DFT results

amorphous InGaZnO4 of low density (4.75 g/cm³), hydroxyl's H at interstitial H (charge +1)
functional: r2SCAN
remark: such values missed their lab check, which had only other elements; a learned potential made the glass; some sites aren't minima in HSE06; some sites include a lasting rearrangement of the glass
unsigned quadrupolar coupling C_Q of the ²H nucleus, average of 32 sites: 0.254 MHz
smallest absolute ²H quadrupole coupling constant C_Q among 32 sites: 0.116 MHz
²H C_Q magnitude (max. of 32 sites): 0.312 MHz
variability (1 SD) in the magnitude of the ²H QCC (C_Q) across 32 sites: 0.049 MHz
magnitude of the ²H NQCC C_Q, 4-site average for O–H groups bound through O to 1 Ga and 1 Zn: 0.243 MHz
size of the quadrupole coupling C_Q of ²H (mean over the 4 sites where its O is bonded to 2 In): 0.288 MHz

silicon dioxide (P3_121), α-quartz structure, uniaxial strain perpendicular to the (10-10) plane, in-plane lattice parameters fixed
functional: r2SCAN
relative change in volume ΔV/V_0 under 1.2% tensile strain: 1.2 %
relative change in volume ΔV/V_0 under 3% tensile strain: 3.0 %
relative change in volume ΔV/V_0 under 6% tensile strain: 6.0 %
relative change in volume ΔV/V_0 under 7.5% tensile strain: 7.5 %
relative change in volume ΔV/V_0 under 9% tensile strain: 9.0 %
relative change in volume ΔV/V_0 under 12% tensile strain: 12.0 %